Computed values

With PBEsol, we obtain for polar orthorhombic (Pca21) ZrO2 with Ce on 12.5% of the cation sites (clamped to the polar phase's (111) plane at 0% biaxial strain, in its own lowest orientation, one quasi-random Zr28Ce4O64 cell) (remark: not checked against measurements) a pseudocubic lattice parameter, shortest axis of 5.106 Å, an intermediate pseudocubic lattice parameter of 5.134 Å and a long-axis lattice parameter of the pseudocubic cell of 5.285 Å.
Calculations on P42/nmc tetragonal ZrO2, Al on 12.5% of cation sites, compensating O vacancies on 3.12% of O sites (-2% biaxial strain relative to the polar phase's (001) plane, lowest-energy orientation for this phase, one Zr28Al4O62 SQS cell) with LDA (remark: not checked against measurements; the tetragonal cell is distorted, and is tetragonal only on average) yield a pseudocubic lattice parameter, shortest axis of 4.884 Å, an intermediate pseudocubic lattice parameter of 5.066 Å and a long-axis lattice parameter of the pseudocubic cell of 5.129 Å.
With r2SCAN, we obtain for P42/nmc tetragonal ZrO2, Sc on 12.5% of cation sites, compensating O vacancies on 3.12% of O sites (0% biaxial strain relative to the polar phase's (001) plane, lowest-energy orientation for this phase, one Zr28Sc4O62 SQS cell) (remark: not checked against measurements) a pseudocubic lattice parameter, shortest axis of 5.074 Å, an intermediate pseudocubic lattice parameter of 5.093 Å and a long-axis lattice parameter of the pseudocubic cell of 5.251 Å.